crystal & system & functional & remark & vertical photoluminescence energy for hole capture at charge -3 [eV] & vertical photoionisation energy for hole release from charge state -2 [eV] \\
\hline
monoclinic HfO2 & boron in an interstitial position, total magnetization (μB): 1 for q = -2, 0 for q = -3, metastable minimum for q = -2 & DD-r2SCAN & one charge is never the lowest (negative U); the host also self-traps holes; such values missed their lab check & 4.09 & 5.97 \\